First-principles data

DFT-HSE06 gives BaAgP in P2₁3 a computed least direct gap of 1.75 eV and a computed band gap with spin-orbit coupling of 1.43 eV. DFT-r2SCAN predicts that Sr₄Pt₃Ge in Pmm2 has a mean interband ε2 from 800 to 2500 nm of 16. DFT-HSE06 gives usovite-type Ba₂CaMnFe₂F₁₄ a computed band gap of 2.72 eV. DFT-r2SCAN predicts that AgPt₂Te₃ in P3̄m1 has a plasma frequency of 1.26 eV, a rms Fermi velocity of 3.08 ×10⁵ m/s, a resistivity times mean free path of 124 ×10⁻¹⁶ Ω m², a lowest plasma frequency of 1.07 eV, a highest plasma frequency of 1.34 eV and a resistivity times mean free path along best axis of 116 ×10⁻¹⁶ Ω m². DFT-r2SCAN predicts that Y₂Fe₂Si₂B in C2/m has a mean Bader charge (Y) of 1.71 e, a mean Bader charge (Fe) of -0.51 e, a mean Bader charge (Si) of -0.72 e and a mean Bader charge (B) of -0.96 e. DFT-r2SCAN predicts that Sc₂Pt₃Al₉ in C2/c has a nearest neighbours (Pt–Al) of 2.49 Å and a nearest neighbours (Sc–Al) of 2.95 Å. DFT-r2SCAN predicts that YRhAl₄ in Cmcm has a width of hyperbolic range of 0.00 eV and a mean interband ε2 from 800 to 2500 nm of 37. DFT-r2SCAN gives V₂RuIr₅ in Amm2 an interband ε2 (3 eV) of 36 and an interband ε2 (5 eV) of 11. r²SCAN+U gives Cs2SrV3F12 in C2/m an electron mass (at 17° from the normal to the ab plane) of 3.0 m_e and an electron mass (along b) of 10 m_e. DFT-r2SCAN predicts that RbKNpF6 in P-31c has an electron density of states mass of 32 m_e, an effective density of conduction states at 300 K of 4.6e+21 per cm³, a distance to the next conduction band of its spin of 0.00 eV, a hole density of states mass of 35 m_e, an effective density of valence states at 300 K of 5.1e+21 per cm³ and a distance to the next valence band of its spin of 0.00 eV. DFT-r2SCAN gives CsLiSeO₄ in P31c a quadrupole coupling size (Li) of 0.042 MHz, a highest NQR line (Li) of 0.021 MHz, a field gradient Vzz (Se) of 0.36 ×10²¹ V/m² and a field gradient's asymmetry (Se) of 0.00. DFT-r2SCAN predicts that Ti₄Mo₂Al₃C₃ in C2/c has a plasma frequency of 2.69 eV, a rms Fermi velocity of 3.29 ×10⁵ m/s, a resistivity times mean free path of 24.1 ×10⁻¹⁶ Ω m², a lowest plasma frequency of 1.66 eV, a highest plasma frequency of 3.19 eV and a resistivity times mean free path along best axis of 17.8 ×10⁻¹⁶ Ω m².